Ti4AlSnC2 (space group P-6m2)
functional: DFT (PBEsol)
density of states within about 0.4 eV of the Fermi level: 0.413 states/eV per atom

Y2PdAu3Al4 (space group P-4m2), Fe substituting for Pd, 1-in-4 replacement
functional: HSE06 hybrid DFT
density of states within about 0.4 eV of the Fermi level: 0.382 states/eV per atom
spin polarisation near the Fermi level: 1.75 %
net spin moment of the cell: 2.846 μB
largest spin moment on one atom: 3.226 μB

RuTlTeO6 (space group P312), neutral interstitial Cu, 27-atom supercell
functional: DFT (PBEsol)
density of states within about 0.4 eV of the Fermi level: 0.460 states/eV per atom
spin polarisation near the Fermi level: -22.69 %
net spin moment of the cell: 3.235 μB
largest spin moment on one atom: 0.797 μB

Mg2MnNi3 (space group P63/mmc)
functional: PBEsol+SOC
density of states within about 0.4 eV of the Fermi level: 0.690 states/eV per atom
largest spin moment on one atom: 2.972 μB
largest orbital moment on one atom, in size: 0.012 μB

Co2HfSi2 (space group I4/mmm), Ir substituting for Hf, 20% Ir doping
functional: r2SCAN meta-GGA
density of states within about 0.4 eV of the Fermi level: 0.500 states/eV per atom

Hf2PdNiSi4 (space group Pm)
functional: HSE06 hybrid DFT
density of states within about 0.4 eV of the Fermi level: 0.369 states/eV per atom

W2MoVTe8 (space group Pmm2)
functional: r2SCAN meta-GGA
density of states within about 0.4 eV of the Fermi level: 0.324 states/eV per atom
spin polarisation near the Fermi level: -16.48 %
largest spin moment on one atom: 1.247 μB

L12 AuCu3 (space group Pm-3m), Sc substituting for Au, 1-in-8 replacement
functional: rev-vdW-DF2
density of states within about 0.4 eV of the Fermi level: 0.315 states/eV per atom

Heusler VNi2Ga, W substituting for vanadium, 1-in-8 replacement
functional: r2SCAN meta-GGA
density of states within about 0.4 eV of the Fermi level: 0.824 states/eV per atom

NbWAlC (space group P-3m1), neutral Al on the Nb site, 32-atom supercell
functional: r2SCAN meta-GGA
density of states within about 0.4 eV of the Fermi level: 0.376 states/eV per atom

La3YGa4 (space group P4/mmm)
functional: SOGGA
density of states within about 0.4 eV of the Fermi level: 0.648 states/eV per atom

Ti3Mo2Al2C3 (space group R3m), neutral interstitial O, 40-atom supercell
functional: DFT (PBEsol)
density of states within about 0.4 eV of the Fermi level: 0.439 states/eV per atom

Y2Au (space group Pnma)
functional: HISS
density of states within about 0.4 eV of the Fermi level: 0.607 states/eV per atom

Au2In (space group Cmc21)
functional: r2SCAN+SOC
density of states within about 0.4 eV of the Fermi level: 0.295 states/eV per atom

Pt5Pd2Zn (space group C2/m), neutral Pt-site vacancy (next to 4 Pd, 6 Pt and 2 Zn), 32-atom supercell
functional: r2SCAN+SOC
density of states within about 0.4 eV of the Fermi level: 0.960 states/eV per atom

TaIrSi (space group Pnma)
functional: TASK
density of states within about 0.4 eV of the Fermi level: 0.224 states/eV per atom

β-tungsten monoboride (space group Cmcm), Re substituting for W, 1-in-14 replacement
functional: DFT (PBEsol)
density of states within about 0.4 eV of the Fermi level: 0.388 states/eV per atom

Nb4Pt4S15Br (space group P3m1)
functional: DFT-LDA
density of states within about 0.4 eV of the Fermi level: 0.343 states/eV per atom

Sc4AuGa3 (space group P4/mmm)
functional: r2SCAN meta-GGA
density of states within about 0.4 eV of the Fermi level: 0.604 states/eV per atom

PtZn3 (space group Pm-3m)
functional: r2SCAN+rVV10
density of states within about 0.4 eV of the Fermi level: 0.270 states/eV per atom

Ti2Nb2Ge7Si (space group C2), neutral Nb-site vacancy (next to 8 Ge and 2 Si), 24-atom supercell
functional: DFT-LDA
density of states within about 0.4 eV of the Fermi level: 0.390 states/eV per atom

ditungsten boride (space group I4/mcm), Fe substituting for W, 25% Fe doping
functional: HSE06 hybrid DFT
density of states within about 0.4 eV of the Fermi level: 0.366 states/eV per atom
spin polarisation near the Fermi level: -6.54 %
net spin moment of the cell: 2.655 μB
largest spin moment on one atom: 3.070 μB

CrTaC2 (space group R-3m), Mn substituting for Cr, 14.3% Mn
functional: PBEsol+SOC
density of states within about 0.4 eV of the Fermi level: 0.553 states/eV per atom
net spin moment of the cell: 11.04 μB
largest spin moment on one atom: 2.064 μB
largest orbital moment on one atom, in size: 0.020 μB

MnPt7 (space group I4/mmm), Co substituting for Mn, 1 in 4
functional: DFT (PBEsol)
density of states within about 0.4 eV of the Fermi level: 1.168 states/eV per atom
spin polarisation near the Fermi level: 11.07 %
net spin moment of the cell: 1.313 μB
largest spin moment on one atom: 3.931 μB

Mg2ZrPt9 (space group P4/mmm)
functional: WC
density of states within about 0.4 eV of the Fermi level: 0.694 states/eV per atom

Zr2VGe6 (space group C222)
functional: DFT (PBEsol)
density of states within about 0.4 eV of the Fermi level: 0.414 states/eV per atom

V11Mo (space group Immm)
functional: AM05
density of states within about 0.4 eV of the Fermi level: 1.544 states/eV per atom

Ca2CoPt3Si4 (space group P-4m2), neutral Co on the Si site (site 2 of 3), 30-atom supercell
functional: HSE06 hybrid DFT
remark: doubtful: the cells may be in different spin or electronic states, so their differences needn't come from the stated change
density of states within about 0.4 eV of the Fermi level: 0.369 states/eV per atom
spin polarisation near the Fermi level: -3.57 %
net spin moment of the cell: 7.858 μB
largest spin moment on one atom: 2.458 μB

La2Pd5Si2 (space group P4/mmm), neutral Pd on the La site (12-fold site), 36-atom supercell
functional: BEEF-vdW
density of states within about 0.4 eV of the Fermi level: 0.532 states/eV per atom

Y8GaTe4S3 (space group R-3m), P substituting for Te (site 1 of 2), 1-in-8 replacement
functional: r2SCAN meta-GGA
density of states within about 0.4 eV of the Fermi level: 0.358 states/eV per atom

Ba2Zn6Sn3 (space group P31m), Cs substituting for Ba, 1-in-6 replacement
functional: DFT (PBEsol)
density of states within about 0.4 eV of the Fermi level: 0.297 states/eV per atom

BaPtBiO6 (space group P312), neutral Bi self-interstitial, 27-atom supercell
functional: r2SCAN meta-GGA
density of states within about 0.4 eV of the Fermi level: 0.002 states/eV per atom